According to r2SCAN, a Zr–C defect pair (Zr$_{\mathrm{Al}}$–C$_{\mathrm{O}}$) in corundum (Al$_{2}$O$_{3}$) (defect charge -1, C1 point symmetry) has a mean distance from C to 2 Al neighbours (for the defect's C) of 1.872 Å and a net spin moment of 0 μB. At the ωB97X-D3(BJ) level, gaseous B(SH)⁺ (doublet, cation of: (sulfanyl)boron) shows a B-S distance of 1.693 Å. At the RPBE on rescaled r2SCAN geometries level, a free-standing 1.24 nm thick (111) film of Cu (Fm-3m) (6 atomic layers, with 9 H atoms/nm² adsorbed in an ordered layer on the top face, 300 K, current along [10-1]) (remark: not checked against measurements) shows a ballistic conductance per width (Fermi level shifted by -0.2 eV) of 11.6 G₀/nm, a ballistic conductance per width (Fermi level shifted by -0.1 eV) of 12.3 G₀/nm, a ballistic conductance per width (Fermi level shifted by +0.1 eV) of 12.2 G₀/nm and a ballistic conductance per width (Fermi level shifted by +0.2 eV) of 11.9 G₀/nm. According to binary-encounter-Bethe (BEB) theory on Hartree-Fock orbitals with an ωB97M-V threshold, gaseous HfH(iPr)3 (name: hydridotriisopropylhafnium) (remark: not checked against measurements; Hartree-Fock's electronic state may differ from DFT's) has a total electron-impact ionization cross section at 70 eV of 30.0 Å², a total electron-impact ionization cross section at 100 eV of 29.0 Å², a total electron-impact ionization cross section at 200 eV of 22.7 Å², a total electron-impact ionization cross section at 500 eV of 13.2 Å² and a total electron-impact ionization cross section at 1000 eV of 7.97 Å². According to r2SCAN + transition-state theory with r2SCAN vibrations, the Ni adatom on Al/Ni-terminated D513 Ni2Al3(11-20) (surface reconstruction not considered) (remark: this method missed its lab check on pure metals' adatoms; uses lower magnetic states in which it wasn't relaxed; this ideal face wouldn't be stable in equilibrium) has a log10 of the defect's own diffusion coefficient in cm²/s at 300 °C (across [001]) of -23.0, a log10 of the surface mass-transport diffusivity δD in cm³/s at 100 °C (across [001], stoichiometric crystal) of -46.6, a log10 of the surface mass-transport diffusivity δD in cm³/s at 300 °C (across [001], stoichiometric crystal) of -33.6 and a log10 of the surface mass-transport diffusivity δD in cm³/s at 400 °C (across [001], stoichiometric crystal) of -30.0. At the harmonic transition-state theory on RPBE//rev-vdW-DF2 level, CH$_{3}$CH$_{2}$CH$_{3}$(ads) → CH$_{3}$CHCH$_{3}$(ads) + H(ads) on Al-terminated γ-TiAl(110) shows a log10 of the backward rate constant in s⁻¹ (300 °C, per site at unit coverages) of 1.7 and a log10 of the reaction probability per collision from the gas (300 °C) of -19.1. At the DD-PBE0 on HSE06 geometries level, an O–Sn defect pair (O$_{\mathrm{i}}$–Sn$_{\mathrm{Si}}$) in low quartz (SiO$_{2}$) (charge +2, spin 1, about C1 symmetry, nucleus: O with 1 O at 1.22 Å, part of the defect and with the most spin) shows an isotropic ¹⁷O hyperfine coupling a of -57.0 MHz, an axial ¹⁷O hyperfine coupling b (A∥ = a + 2b) of 58.9 MHz, a quadrupole coupling eQVzz/h of ¹⁷O of -7.52 MHz and a net spin on the atom (in its Voronoi cell) of 1.221 electrons. According to r2SCAN, an In atom (bonded to 6 O; 3.65 Å from the defect) at an O vacancy (charge 0; the missing O was bonded to 1 In, 2 Ga and 1 Zn; nearest metals Ga at 1.5 Å, Ga at 1.7 Å, Zn at 2.2 Å, In at 2.4 Å and Ga at 3.5 Å) in glassy InGaZnO$_{4}$ (remark: such values missed their lab check, which had only other elements; a learned potential made the glass) has a quadrupole coupling C_Q of ¹¹⁵In of 166 MHz and a field-gradient asymmetry η of 0.31. According to HSE06 on r2SCAN geometries, 1.3×10²¹ cm⁻³ Ga-doped SiC (polytype 4H, P63mc, Si-site dopant fraction 2.78%) (neutral dopant in a periodic supercell, hexagonal site with 4 C neighbors, undoped r2SCAN lattice parameters, 3m site symmetry, without SOC) (remark: not checked against measurements; another form is close in energy, and other methods may prefer it) has a shift on doping of the lowest level into which the valence band edge splits of -0.360 eV, a spectral weight of the lowest level into which the valence band edge splits of 19 %, a shift on doping of the second-lowest level into which the valence band edge splits of 0.239 eV and a spectral weight of the second-lowest level into which the valence band edge splits of 79 %. According to RPBE//rev-vdW-DF2, the reaction Ta(N(CH3)2)5* + H* → Ta(N(CH3)2)4* + HN(CH3)2* on Al-terminated Al3Ta(110) (remark: this method puts whole depositions too far uphill) has a reaction energy (each species adsorbed separately) of -0.79 eV. At the PBEsol ΔSCF on HSE06 geometries level, an O atom (bonded to 2 Si at 1.61 to 1.62 Å with an angle of 150°; 2.3 Å from the defect's centre; 6.5 Å into the amorphous SiO2 from the interface) at an O vacancy (charge +1; spin moment 1 μB; 5.9 Å into the amorphous SiO2 from the interface) in a stack of amorphous SiO$_{2}$ with an amorphous Al$_{2}$O$_{3}$ overlayer (remark: atoms' shifts narrowly missed their lab check; one small model of the interface; includes this model's interface dipole) shows an initial-state part of the O 1s shift (relative to the mean line inside the amorphous Al2O3 without the defect) of 0.96 eV and a final-state (screening) part of the O 1s shift (relative to the mean line inside the amorphous Al2O3 without the defect) of 0.43 eV. According to RPBE on r2SCAN geometries, molybdenum on a nickel site at an antiphase domain boundary lying on (110) in NiAl (Pm$\bar{3}$m) (1/2[1$\bar{1}$1] translation, with the structure then moved off ideal parallel to the fault plane) (remark: not checked against measurements) has a segregation energy (on the site nearest the fault plane, negative if bound) of -0.009 eV.